Simulation summary

Q: What does DFT-r2SCAN give for an In atom (with a share of the trapped electrons; neighbours O at 2.10, 2.19, 2.34 and 2.63 Å; nearest metal Zn at 2.86 Å; 2.0 Å from the defect) at an O vacancy holding one H (charge -1; as H on metal; the missing O was bonded to 1 In, 2 Ga and 1 Zn; nearest metals Zn at 1.6 Å, In at 2.0 Å, Ga at 2.3 Å, In at 3.2 Å and Ga at 3.4 Å) in amorphous InGaZnO4 of low density (5.24 g/cm³) (remark: such values missed their lab check, which had only other elements; a learned potential made the glass; it may ionize in a larger cell; metals trap two of the electrons, and in HSE06 such forms are almost never as stable as charge +1; the sign means little, as η is near 1)?
A: The ¹¹⁵In quadrupole coupling C_Q (eQV_zz/h) is -298 MHz and the asymmetry ηQ of the quadrupole coupling tensor is 0.93.